First-principles data

We ran PBEsol on molybdenum oxide (Mo₃O₇) [I-4m2] and found that its density is 5.49 g/cm³ and its states at Fermi level is 0.36 per eV per atom.
We ran r2SCAN on Cs₄PbSn₃ intermetallic [Cc] and found that its energy of formation is -0.41 eV/atom.